{"compound": "hexagonal GaN", "system": "Al_Ga-Mg_Ga complex, charge 0, spin 1/2, about C1 symmetry, nucleus: Ga with 4 N at 1.90 to 1.96 Å, 1.9 Å from the atom with the most spin", "method": "r²SCAN on HSE06 geometries", "remark": "may not be the lowest state of this charge; not fully relaxed; the cell is far too small for this state", "quadrupole coupling eQVzz/h of ⁶⁹Ga [MHz]": -12.4, "net spin on the atom (in its Voronoi cell) [electrons]": -0.001}